Simulation summary

Crystal; Space group; Method; Remark; Computed smallest direct band-gap energy E_g,dir [eV]; Computed band gap including spin-orbit coupling [eV]
I2 O3 Zr2; #12; HSE06 hybrid DFT; -; 2.53; 2.13
Dy1 La1 O3; #62; HSE06 hybrid DFT; 4f levels left out; 6.31; 6.28